Simulation summary

Formula, Space group, System, Method, Remark, Result
near-interface V_N–H complex for h-BN on single-layer MoS2, -, 1.8 Å into the h-BN from interface 1, HSE06+D3(BJ), one site in one model; includes a wider rearrangement of the stack; its depth differs with its charge; this method missed its lab check, energy separation from the monolayer MoS2 VBM up to the (+2/0) transition level 0.89 eV
bare α-Al2O3(0001), -, "reaction AlMe2* → AlMe* + Me* (further dissociation; following AlMe3 → AlMe2* + Me*; the grafted Al is bonded to three O of the surface), 1.37 nm² cell", r2SCAN+rVV10, not checked against measurements; other bonds change too, reverse reaction barrier 0.37 eV
gaseous SbCl3(OMe2), -, name: trichloro(dimethyl ether)antimony, binary-encounter-Bethe (BEB) theory on Hartree-Fock orbitals with an ωB97M-V threshold, not checked against measurements, "kiz (Maxwellian, Te = 2 eV) 3.5e-16 m³/s; kiz (Maxwellian, Te = 3 eV) 3.3e-15 m³/s; kiz (Maxwellian, Te = 5 eV) 2.4e-14 m³/s; kiz (Maxwellian, Te = 10 eV) 1.3e-13 m³/s"
a bilayer of α-In2Se3-type In2Te3 (fourfold side up) on α-In2Se3-type In2Te3 (fourfold side down) in AbBcA BcAaB stacking, -, "sites lettered from the bottom, anions in capitals", r2SCAN+rVV10, "not checked against measurements; a layer's own planes slip at some shifts, so it may keep its form only by symmetry", VBM with respect to the top-side vacuum level (at 0.33 of the way from Γ to M) -4.740 eV; layer 1 contribution to the VBM (layers counted from the bottom) 50 %; layer 2 contribution to the VBM (layers counted from the bottom) 50 %; E_CBM at Γ w.r.t. the vacuum above the top surface -3.915 eV; share of the CBM partial charge density in layer 1 from the bottom 50 %; share of the CBM partial charge density in layer 2 from the bottom 50 %
a regular O atom near the interface of Al2O3 on As-terminated In0.5Ga0.5As(001), -, "1.5 Å into the amorphous Al2O3 from interface 1, the upper As-terminated (001) face of In0.5Ga0.5As against Al2O3, total charge +1, reaction: H in a bond of the channel → H on the interface's O", HISS, "one path at one site in one model; an end point may not be fully relaxed; more than one step, with one saddle converged; not checked against measurements", activation energy of the reverse reaction 0.99 eV
a-In-Ga-O (cation ratio In:Ga = 1:5), -, "O atom (bonded to 3 Ga at 1.85 to 1.94 Å) (the lower in coupling of 2 such), defect-free, quenched sample 5", r²SCAN, such values missed their lab check; a learned potential made the glass, C_Q(¹⁷O) 4.85 MHz; asymmetry ηQ of the quadrupole coupling tensor 0.68
glassy GeS2, -, "one CO molecule, at one cell's bottleneck, in a ring of 8 Ge and 8 S atoms, centred 2.48 Å from the nearest atom of the undisturbed glass, closest contact O to S 2.95 Å, at the transition state", r2SCAN+rVV10, a learned potential made the glass, "guest harm. vib. freq. (highest, glass fixed) 2150 cm-1; 2nd highest harmonic eigenfrequency of the guest with the glass immobilised 210 cm-1; harmonic vibrational frequency of the guest's 3rd highest mode with the glass atoms frozen 170 cm-1; 4th highest guest harmonic frequency in the frozen-host approximation 110 cm-1; 5th highest guest harmonic frequency in the frozen-host approximation 80 cm-1"
ordered Hf0.5Zr0.5O2, #7, "F on the O site next to W on the Hf site, polar orthorhombic phase, Hf and Zr in alternate (001) planes, charge -1, spin 1, on the O site with 2 Hf and 1 Zr at a mean 2.11 Å, about C1 symmetry, nucleus: Hf with 7 O at 2.06 to 2.21 Å, 3.18 Å from the atom with the most spin", r2SCAN on HSE06 geometries, -, spin density integrated over the atom's Voronoi cell 0.036 electrons
Al(CH3CH(CH2)CH3)3 adsorbed on Al-terminated RuAl(100) precovered with 2.5 (Cp) per nm², -, 1.61 nm² cell, r2SCAN+rVV10//rev-vdW-DF2, the same calculation in rev-vdW-DF2 missed its lab check on clean surfaces; it binds differently on the clean surface, ΔΔE_ads vs. clean surface (positive = weaker binding) 0.81 eV
ZrCp(NMe2)3 adsorbed on bare rutile SnO2(110), -, "coverage 0.78 per nm², intact", rev-vdW-DF2//r2SCAN+rVV10, "not checked against measurements; partly dissociated, with a bond stretched by over 18%; depends on the slab's thickness", "adsorption energy, defined as E(adsorbate/surface) − E(surface) − E(free adsorbate) -2.59 eV"
a-In-Ga-O (cation ratio In:Ga = 3:1), -, "Ga atom (bonded to 5 O; 3.69 Å from the defect) at an O vacancy (charge 0; the missing O was bonded to 2 In and 1 Ga; nearest metals In at 1.6 Å, Ga at 1.6 Å, In at 2.3 Å, In at 3.2 Å and Ga at 3.5 Å)", r²SCAN, such values missed their lab check; a learned potential made the glass, C_Q (e²qQ/h) of ⁷¹Ga 12.1 MHz; asymmetry ηQ of the quadrupole coupling tensor 0.87
glassy Al2SiO5, -, "reaction Si-O + HCl → Si-Cl + H-O of one molecule with one Si-O bond, at one 1.57 Å bond picked for a low transition state, with the attacked Si bonded to 4 O, and the leaving O to 1 Si and 1 Al at an angle of 134° to the bond, with the molecule beside it, before it reacts", r2SCAN+rVV10, a learned potential made the glass; other bonds change too, Bader charge on the attacked Si atom 3.25 e; Bader charge on the leaving O atom -1.58 e; net Bader charge on the reacting molecule's Cl -0.51 e; transferred-H Bader charge 0.46 e
2H-moly disulfide, #194, "Ti on the Mo site next to interstitial H, 2H polytype, at the measured lattice, charge -1, Cs symmetry, local vibrational mode: the highest of 3, mainly a stretch of S-H", r²SCAN, the structure may be metastable in r2SCAN, "harmonic vibrational frequency 2532 cm-1; harmonic LVM frequency ω after D-for-H substitution at the defect 1818 cm-1; ω_harm (³²S → ³⁴S, one atom 1.35 Å from the defect H) 2530 cm-1"
tantalum(III) nitride, #187, "vacancy-mediated migration of Os, on Ta's site, paired with a vacancy of Ta, rich limits set by the pure elements or spontaneous vacancies, ignoring other compounds", optB86b-vdW on r2SCAN geometries, the same calculation in r2SCAN missed its lab check; diffusion in real samples may be far faster, "Ea for diffusion, equilibrium cv, Ta-rich 6.25 eV; Ea for diffusion, equilibrium cv, N-rich 3.58 eV"
4H-carborundum, -, "vanadium on the Si site next to a missing C atom, on the hexagonal site of C and the hexagonal site of Si, net spin 1 μB at charge +2 and 2 μB at charge +1, in a metastable form at charge +2", DD-r2SCAN + one-dimensional multiphonon theory with HSE06 coupling, "such values missed their lab check badly, and real capture can be far faster", σp(T = 300 K) for direct multiphonon capture of a hole at a defect of charge +1 6.7e-18 cm²
low-density a-InGaZnO4 model with ρ = 5.24 g·cm⁻³, -, "O atom (bonded to 1 In, 1 Ga and 2 Zn; 3.52 Å from the defect) at an O vacancy with one H 2.3 Å away (charge +1; as H on metal; the missing O was bonded to 1 In, 1 Ga and 1 Zn; the metals nearest to the vacant site are In at 2.1 Å, Zn at 2.4 Å, Ga at 3.3 Å, In at 3.5 Å and Zn at 3.7 Å)", r²SCAN, such values missed their lab check; a learned potential made the glass; includes a lasting rearrangement of the glass, C_Q(¹⁷O) 2.68 MHz; asymmetry ηQ of the quadrupole coupling tensor 0.67
non-crystalline In–Ga–Zn oxide with [In]:[Ga]:[Zn] = 1:3:2, -, "Ga atom (bonded to 5 O; to 4 O without the defect; 3.92 Å from the defect) at an O vacancy with one H 2.1 Å away (charge -1; as H on metal; the missing O was bonded to 1 In, 1 Ga and 1 Zn; the metals nearest to the vacant site are Zn at 1.5 Å, Ga at 1.6 Å, In at 2.4 Å, Ga at 3.1 Å and Zn at 3.3 Å)", r²SCAN, "not checked against measurements; a learned potential made the glass; the structure isn't a minimum in HSE06; metals trap two of the electrons, and in HSE06 such forms are almost never as stable as charge +1; without the cell's charged background, about 0.2 eV higher per unit of positive charge; with the core hole its sign may differ", initial-state Ga 1s core-level shift (CLS) from the mean Ga binding energy in the defect-free film -0.31 eV; initial-state chemical shift of the Ga 1s XPS binding energy from the same atom's defect-free value -0.25 eV
AuAl2, Fm-3m, "dissolved Fe, rich limits set by the pure elements or spontaneous vacancies, ignoring other compounds", optB86b-vdW on r2SCAN geometries, the same calculation in r2SCAN missed its lab check; this route is in doubt, "Q (V_Al mechanism, equilibrium, Au-rich, from the most stable site) 1.86 eV; equilibrium activation energy for diffusion by the Al vacancy mechanism, relative to its most stable site (Al-rich limit) 4.42 eV"
(2×1)-reconstructed Si0.5Ge0.5(100) surface with each dimer atom terminated by one fluorine atom, -, "etch step (*GeF)(*Si)2SiF + F2(g) → (*GeF)(*Si)SiF2 + *SiF (F2 breaking the Si-Si back bond), at the Si that starts bonded to F at 1.59, Si at 2.35, Si at 2.35 and Ge at 2.47 Å, whose 2.35 Å bond breaks, 1.22 nm² cell", HSE06-D3(BJ)//r2SCAN+rVV10, not checked against measurements; one random arrangement of the alloy, product energy minus the sum of the isolated reactant energies -7.03 eV
N adsorbed on Rh(100), -, "the most weakly bound atom of an adsorbed layer of 5.2 N atoms/nm² (3 per cell), with the others left on the surface, most stable site", rev-vdW-DF2, -, maximum host-atom displacement induced by all N atoms in the cell 0.15 Å; substrate deformation energy per supercell caused by all its N atoms 0.61 eV
a-In-Ga-O (cation ratio In:Ga = 1:1), -, "In atom (bonded to 6 O; to 5 O without the defect; 2.91 Å from the defect) at interstitial H (charge -1; as a hydroxyl; nearest metals Ga at 2.6 Å, In at 2.7 Å, In at 2.9 Å, In at 2.9 Å and Ga at 2.9 Å)", r²SCAN, "not checked against measurements; a learned potential made the glass; metals trap two of the electrons, and in HSE06 such forms are almost never as stable as charge +1; without the cell's charged background, about 0.2 eV higher per unit of positive charge; with the core hole its sign may differ", initial-state In 1s core-level shift (CLS) from the mean In binding energy in the defect-free film 0.42 eV; initial-state chemical shift of the In 1s XPS binding energy from the same atom's defect-free value 0.18 eV
gas-phase dissociative electron attachment e⁻ + AsMe2(tBu) → AsMe(tBu) + CH3⁻, -, -, ωB97M-V//ωB97X-D3(BJ), not checked against measurements, reaction threshold energy from thermochemistry at 0 K 2.70 eV
CH3NCH2(a) → CH3NCH(a) + H(a) on the Pt(111) facet, -, -, optB88-vdW//rev-vdW-DF2, not checked against measurements, ΔEr (each adsorbed species calculated separately) -0.25 eV
overall deposition reaction WCl6(g) + 2 (CH3)2NNH2(g) → W(s) + 2 CH3NCH2(g) + N2(g) + 6 HCl(g), -, -, CCSD(T) with measured sublimation enthalpies, -, reaction enthalpy at 298 K -0.20 eV
"(111) surface of copper, initially bare, with 18.2 hydrogen atoms added per square nanometer", -, "recoil ejection of Cu from the surface, kick along the outward normal to the Cu atom, which has 9 Cu-Cu and 3 Cu-H bonds to the surface and lies 0.85 Å below the highest atom, 0.66 nm² cell at 0 K", r²SCAN, this method missed its lab check on differences between elements' cohesive energies, energy to remove a neutral Cu atom to infinity without relaxation 5.32 eV
"molecular O2 trapped interstitially in an amorphous In/Ga/Zn oxide, In:Ga:Zn = 4:2:3", -, -, r²SCAN, "a learned potential made the glass; not checked against measurements, and a related check on crystals missed", standard deviation of the (0/-2) charge transition level across sites adjacent to voids 0.24 eV; standard deviation of the (0/-1) charge transition level across sites adjacent to voids 0.19 eV
a-Ga-Zn-O (cation ratio Ga:Zn = 2:1), -, "O atom (bonded to 2 Ga and 1 Zn; 3.84 Å from the defect) at an O vacancy (charge +2; the missing O was bonded to 3 Ga; nearest metals Ga at 2.3 Å, Ga at 2.4 Å, Ga at 2.7 Å, Zn at 2.9 Å and Ga at 3.1 Å)", LAK on r2SCAN geometries, such values missed their lab check; a learned potential made the glass; includes a lasting rearrangement of the glass, C_Q(¹⁷O) -4.69 MHz
a-Ga-Zn-O (cation ratio Ga:Zn = 1:5), -, "H atom (neighbours Ga at 1.61 Å (which has 3 O), Zn at 1.86 Å (3 O); nearest O at 2.76 and 2.81 Å) at an O vacancy holding two H (charge +2; as one H on metal and a hydroxyl; the missing O was bonded to 1 Ga and 3 Zn; nearest metals Ga at 1.8 Å, Zn at 1.9 Å, Zn at 2.5 Å, Ga at 3.2 Å and Zn at 3.2 Å)", LAK on r2SCAN geometries, "such values missed their lab check, which had only other elements; a learned potential made the glass", ²H C_Q 0.069 MHz; asymmetry ηQ of the quadrupole coupling tensor 0.27
Co(acac)3 adsorbed on Co/Si-terminated CoSi2(110), -, acac: acetylacetonate, optB88-vdW//rev-vdW-DF2, the same calculation in rev-vdW-DF2 missed its lab check, "energy of adsorption (negative = exothermic) -2.01 eV; ΔEf [Co(s), CH4(g), H2O(g), H2(g) reference] 13.31 eV"
non-crystalline In–Ga–Zn oxide with [In]:[Ga]:[Zn] = 5:1:6, -, "Zn atom (neighbours O at 1.93, 1.96, 2.02 and 2.07 Å; nearest metal In at 2.86 Å; 4.72 Å from the defect) at an O vacancy with one H 2.4 Å away (charge 0; as H on metal; the missing O was bonded to 2 In and 2 Zn; the metals nearest to the vacant site are In at 1.8 Å, In at 2.0 Å, In at 2.5 Å, Zn at 2.5 Å and Zn at 2.8 Å)", r²SCAN, a learned potential made the glass; it may ionize in a larger cell; this form is never the stable one in HSE06, atomic s spin population ρs in the PAW sphere 0.003 electrons; spin-up minus spin-down p occupancy of the atom's PAW sphere 0.002 electrons; d spin density integrated over the atom's PAW sphere 0.002 electrons
splitting of Si(OH)3–CH3 (a cluster mimicking low-k organosilica) at the Si–C bond by HF2⁻ under aqueous conditions, -, "1 further explicit water, etchant at 1 mol/L, associative path", ωB97M-V/C-PCM//B3LYP-D4, "this method missed its lab check; with so few waters the separated reactants lie too high, so the etchant seems too reactive", "reactant-complex free energy at 25 °C, referenced to the free reactants 6.3 kJ mol⁻¹; Gibbs free energy change at 25 °C from the separated reactants to transition state 1 (Si-F bond-forming step) 57.6 kJ mol⁻¹; ΔG of the adduct intermediate with respect to the separate reactants at 25 °C 38.9 kJ mol⁻¹; free energy of the second transition state (Si–C bond breaking and hydrogen transfer) relative to the isolated reactants at 25 °C 155.1 kJ mol⁻¹; free energy of the product complex with respect to the isolated reactants at 25 °C -85.1 kJ mol⁻¹"
the gas-phase protolysis TaCl5 + CH3C(O)OH → Ta(CH3C(O)O)Cl4 + HCl, -, -, ωB97X-D3(BJ), -, interatomic distance R(Ta-O) of the newly created bond in the first product 2.14 Å; Mayer bond order of the new Ta-O bond in the first product 1.21; Hirshfeld charge of Ta in the first product 0.63 e; r(H–Cl) for the bond formed in the second product 1.28 Å; Mayer bond order of the new H-Cl bond in the second product 0.99